Task: estimate the HISS result for a vacancy of Ga next to interstitial F in wurtzite GaN (P63mc) (net spin 1 μB at charge +1 and 2 μB at charge 0) (remark: the spin is unsure; may be a broken-symmetry spin state; the same atoms are lower as another defect; such values missed their lab check).
Answer: structural relaxation energy of the q = +1 state from the atomic positions of the q = 0 state 0.75 eV, Huang–Rhys factor S for relaxation in charge state +1 from the geometry of charge state 0 19, effective harmonic phonon energy of the q = +1 potential energy curve in the +1/0 configuration coordinate diagram 35 meV, structural relaxation energy of the q = 0 state from the atomic positions of the q = +1 state 0.74 eV, Huang–Rhys factor S for relaxation in charge state 0 from the geometry of charge state +1 18 and effective harmonic phonon energy of the q = 0 potential energy curve in the +1/0 configuration coordinate diagram 36 meV